DFT results

Q: What does rMS-RPBEl give for Ag2AlO4 (I41/a) (on the lattice of Ag2InO4) (remark: doubtful: the average over energy may be far from the value at the Fermi level itself, and can even change the other way)?
A: The DOS near E_F (about ±0.4 eV) is 0.535 states/eV per atom.

Q: What does DFT-r2SCAN give for P2O2Se (I4/mmm)?
A: The DOS near E_F (about ±0.2 eV) is 0.115 states/eV per atom.